First-principles data

1. Li4WO4 (I4/mmm): MACE-MPA-0 (machine-learned potential) C44 34.06 GPa, Poisson's ratio (Voigt–Reuss–Hill average) 0.291, polycrystalline longitudinal sound velocity 5.834 km s⁻¹, polycrystalline transverse sound velocity 3.168 km s⁻¹, elastic-constant Debye temperature TD 468.3 K
2. InGaSb2 (P3m1): GGA-PBE C44 18.59 GPa